Computed values

We ran DFT-HSE06 on a vacancy of Si in Si2N2O (Cmc21) (net spin 1 μB at charge -3 and 0 μB at charge -4) (remark: an unsure charge correction; such values missed their lab check) and found that its emission FWHM at 0 K for electron capture in charge state -3 is 0.61 eV and its photoluminescence linewidth at 0 K for recombination of a valence-band hole with the defect in charge state -4 is 0.55 eV. We ran DFT (LDA) on wurtzite Al0.75Sc0.25N alloyed with Y at 2.08% of the cation sites (unstressed, disorder represented by a single Al35Sc12YN48 quasirandom cell) and found that its low-frequency dielectric constant for E ⊥ c, clamped cell is 9.58 and its static dielectric tensor component ε33 at fixed strain is 12.82. When AgAuTe4 (P2/c) (r2SCAN-relaxed structure, b < a < c) is calculated with r²SCAN + Boltzmann transport with a constant mean free path (remark: this method missed its lab check; without dispersion, so weakly bound layers or chains may lie too far apart; its Fermi surface is small, so slight doping could change this greatly; it has a gap, or nearly one, in some functional, so may be no metal; the bands' parts of the mean Hall coefficient nearly cancel, so unequal scattering could change even its sign; so anisotropic that a polycrystal's value can lie far from the mean), the low-field ordinary Hall constant at 295 K, averaged over field directions (positive if hole-like) is 168 ×10⁻¹⁰ m³/C. We ran LAK on r²SCAN geometries on an O atom (bonded to 3 In; 2.87 Å from the defect) at an O vacancy holding two H (charge 0; as two H on metals; the missing O was bonded to 1 In and 2 Ga; nearest metals Ga at 1.8 Å, In at 2.2 Å, Ga at 2.5 Å, Ga at 2.9 Å and Ga at 3.5 Å) in amorphous In-Ga oxide (In:Ga = 3:1) (remark: such values missed their lab check; a learned potential made the glass) and found that its ¹⁷O NMR quadrupolar coupling parameter C_Q is 4.47 MHz.